Computed values

crystal, symmetry, case, method, remark, result
β-Si3N4(0001) with 6.0 NH2/nm² and 6.0 NH/nm², -, "band of the scissor of NH2 bonded to Si (3 modes per cell) at the reacting site after the step N-H* + Hf(NEtMe)4 → N-Hf(NEtMe)3* + HNEtMe, 1.5 nm² cell", r²SCAN+rVV10, such values missed their lab check in r2SCAN+rVV10; the product may have lower forms, harmonic band position averaged over modes with intensities as weights 1544 1/cm; harmonic wavenumber after deuteration (H → D) 1149 1/cm
HF2⁻-induced Si–N bond scission at the SiF2-NH unit of the silicon nitride model ring SiF2NH(SiH2NH)2 in water, -, "3 further explicit waters, etchant at 1 mol/L, an alternative to the lowest path found, associative path", ωB97M-V/SMD//B3LYP-D4, this method missed its lab check; ωB97M-V's Si-N barriers are far below those from measured etch rates, largest free energy barrier at 25 °C measured from the reactants or any preceding minimum 60.9 kJ/mol
*N2H4 → *NH2NH + *H over Mo(110), -, -, optB88-vdW//rev-vdW-DF2, the same calculation in rev-vdW-DF2 missed its lab check, energy barrier for the surface reaction from the adsorbed initial state 0.63 eV; transition-state energy referenced to the vapor-phase reactant -1.09 eV
Al3Ir, P63/mmc, "single Al self-diffusion hop by the vacancy mechanism, 2.76 Å jump with fractional vector 0.33, 0.67, -0.16, from the 4f Al site to an equivalent one", DFT-PBEsol, not checked against measurements; the lattice has imaginary phonons in one or more functionals, saddle-point energy relative to the initial state 0.00 eV
aqueous-phase F⁻ attack that cleaves the Si–N bond of the SiN_x model cluster Si(OH)F2-NHSiH3, -, "3 further explicit waters, etchant at 1 mol/L, associative path", r²SCAN-D4/SMD//B3LYP-D4, this method missed its lab check; ωB97M-V's Si-N barriers are far below those from measured etch rates, maximum Gibbs energy rise from the reactants or any on- or off-path minimum to a later transition state at 25 °C 54.7 kJ/mol; per-bond log10 TST rate (rate in s⁻¹) for 1 M etchant at T = 25 °C 3.2
initially clean W(110) with 1.2 Cl atoms added per nm², -, "recoil ejection of Cl from the surface, kick along the outward normal to the Cl atom, which has 3 Cl-W bonds to the surface and is outermost, 0.85 nm² cell at 0 K", DFT-r2SCAN, this method missed its lab check on differences between elements' cohesive energies, rigid dissociation energy for loss of neutral Cl (no atoms relaxed) 4.26 eV
"O/MoSi2(10-11) (atomic adlayer, Si-terminated hexagonal-phase substrate)", -, 1.07 nm² cell, r²SCAN+rVV10//rev-vdW-DF2, "not checked against measurements; the surface itself rearranges; at best metastable in rev-vdW-DF2; lies above a mixture of thinner and denser layers in rev-vdW-DF2; may be far too high, as forms that rebuild the surface were set aside", mean energy of formation per adsorbate from O2(g) at 16.9 per nm² -3.72 eV
CH3NH(ads) → CH3(ads) + NH(ads) on Ru(10-15), -, -, RPBE//rev-vdW-DF2, -, energy barrier for the surface reaction from the adsorbed initial state 1.65 eV
gaseous Ru(MeCp), -, name: (methylcyclopentadienyl)ruthenium, binary-encounter-Bethe (BEB) theory on Hartree-Fock orbitals with an ωB97M-V threshold, not checked against measurements; Hartree-Fock's electronic state may differ from DFT's, "σ_ion (total, electron impact, 8 eV) 0.517 Å²; σ_ion (total, electron impact, 10 eV) 1.47 Å²; σ_ion (total, electron impact, 12 eV) 2.90 Å²; σ_ion (total, electron impact, 15 eV) 5.16 Å²; σ_ion (total, electron impact, 20 eV) 9.34 Å²; σ_ion (total, electron impact, 30 eV) 15.2 Å²"
[Al(H2O)6]^3+ + C7H5O2^- <=> [Al(C7H5O2)(H2O)5]^2+ + H2O (aqueous), -, "ligand, in any protonation state: benzoate", PBE0-D3(BJ)/SMD//B3LYP-D4 with no outer waters, the same calculation in ωB97M-V/SMD missed its lab check; the method's mean absolute error on like measurements is 8.8 log units, log10 of the stability constant at 25 °C 13.7
"(Mg, Zr)-codoped w-GaN with Mg on 8.33% and Zr on 8.33% of cation sites", -, "stress-free, one quasi-random Ga40Mg4Zr4N48 cell, single domain", DFT (LDA), not checked against measurements, "e33 1.31 C/m²; e31 -0.54 C/m²; e15 -0.33 C/m²; clamped-film piezoelectric coefficient e31,f -0.98 C/m²"
Ge–H bond cleavage in GeH3-H by H2O in aqueous solution, -, "3 further explicit waters, in pure water, direct path with no adduct", DLPNO-CCSD(T)/CBS//B3LYP-D4 plus ωB97M-V/SMD solvation, this method missed its lab check; ωB97M-V's barriers for Ge and SiGe are far above those from measured etch rates, largest free energy barrier at 25 °C measured from the reactants or any preceding minimum 208.4 kJ/mol; log10 of the reaction rate per bond in 1/s from the Eyring equation for pure water at 25 °C -23.7
dissociation of Ru(C6H6)⁺ into Ru and C6H6⁺ in the gas phase, -, -, ωB97M-V//ωB97X-D3(BJ), not checked against measurements; an atom's spin-orbit lowering may be too small, ΔE_diss(0 K) 4.84 eV
2×1-reconstructed clean Si(001), -, "reaction C2H2(g) → C2H2* (addition to dangling bonds; one C atom bonds to each site) at neighbouring atoms of two dimers in one row (bare Si and bare Si), 2.36 nm² cell", RPBE//r²SCAN+rVV10, not checked against measurements, E_ads before reaction (negative = bound) -0.16 eV
"threefold-coordinated Ge with two Si and one Ge neighbours and an unpaired dangling bond, near SiO2 on relaxed Si0.5Ge0.5(001)", -, "0.5 Å into the Si0.5Ge0.5 from interface 2, total charge 0, reaction: Ge• + H2 → Ge-H + H", r²SCAN+rVV10, "one path at one site in one model; the released atom ends up bonded, not free; more than one step, with one saddle converged; the same calculation in HSE06 missed its lab check", forward reaction barrier 1.47 eV
4H-SiC (space group P6₃mc) in which N replaces 2.08% of the Si atoms (1.0×10²¹ cm⁻³), -, "periodic array of neutral dopants, site beside 4 C (hexagonal), at the undoped r2SCAN lattice, site symmetry 3m, no spin-orbit coupling", LAK on r²SCAN geometries, "not checked against measurements; another form is close in energy, and other methods may prefer it", "relative conduction band velocity at EF assuming one electron per dopant (doped over undoped, with the dopant-array band-folding correction) 0.99; spectral weight retained by the unfolded CB at the energy that one electron per dopant would fill it to 93 %; N-projected weight of the conduction band at the EF expected for one electron per dopant 3.7 %; projected weight of the undoped conduction band on the atom to be replaced, at the level one electron per dopant would reach 1.6 %"
Cu (copper), Fm-3m, "Ti solute substituting for Cu at the 60° dislocation with Burgers vector 1/2⟨110⟩, Burgers vector 1/2⟨110⟩, line along ⟨110⟩, glide plane (111), one defect per 7.6 Å of line", RPBE on PBEsol geometries, the same calculation in r2SCAN missed its lab check, "Eb to the dislocation, positive if attractive 0.15 eV"
(101) surface of α-cristobalite SiO2 bearing 2.4 trimethylsiloxy and 2.4 OH groups per square nanometer, -, "F atom (in C4F6; bonded to C; F-C 1.38 Å; one of 3 alike) of reacted hexafluorobutadiene (turned into C5H3F6 (with CH3 from the slab, on Si)), coverage 0.61 per nm²", PBEsol ΔSCF on r²SCAN+rVV10 geometries, "its lab check passed, but had no case like this; one of several forms of this termination; other products may be lower", binding energy Eb of the fluorine 1s level with respect to the vacuum level of the surface without adsorbates (calibrated to one measured line) 691.62 eV
amorphous HfO2 with 6.7 OH per nm², -, "Si atom (bonded to 4 O, and to O of the surface) of intact adsorbed Si(OEt)4, coverage 0.84 per nm²", HSE06 ΔSCF on r²SCAN+rVV10 geometries, "not checked against measurements; one small patch, and a learned potential made the glass; a bond of the surface opens", core-level Si 2p3/2 binding-energy shift (relative to Si bonded to 4 O in gaseous Si(OEt)4) 0.13 eV
ZrO2 (polar orthorhombic Pca2₁) doped with Sm on 18.8% of the cation sublattice and charge-balanced by vacancies on 4.69% of O sites, -, "stress-free, one quasi-random Zr26Sm6O61 cell", r²SCAN+rVV10, the polar phase is strongly distorted; linear only in small fields, "one third of the trace of the static dielectric tensor at fixed strain 30.5; static k value along the long a-axis at fixed strain 22.9; clamped static relative permittivity along b 28.2; ε33^S (static, polar axis c) 40.5"
H-covered 4H-SiC(000-1) with bilayer steps, -, "reaction Cl(g) + H* → HCl(g) (abstraction by a radical) at a surface Si atom at a step's edge, 2.62 nm² cell", ωB97M-V//r²SCAN+rVV10, r2SCAN+rVV10 missed its lab check on barriers; a barrierless path may exist; a carrier lies partly on the slab's underside; no saddle was found; the surface has already gained unpaired spins, activation barrier from the adsorbed state 0.39 eV
an isolated pair of neutral Mo and Hg atoms, -, "lowest electronic state found, spin-unrestricted", scalar-relativistic MP2, unlike r2SCAN's, number of spin-up minus spin-down electrons with the atoms 1.3 Å apart 2
gas-phase reaction HfCp2Br2 → HfCp2Br + Br, -, -, PBE0-D3(BJ), -, Hf-Br bond length to the leaving ligand in the reactant 2.563 angstrom; overall Wiberg-Mayer bond order between the leaving ligand and the rest of the complex 0.90; relaxed force constant of the breaking bond 147 N/m; Bader charge of the leaving ligand in the reactant -0.64 e; electronic dissociation energy to unrelaxed fragments 440 kJ/mol
the Σ49 (853)[-111] symmetric tilt grain boundary in bcc Ta, -, -, DFT-r2SCAN, this method missed its lab check, γGB 1.102 J/m²; excess volume per unit interface area 0.06 angstrom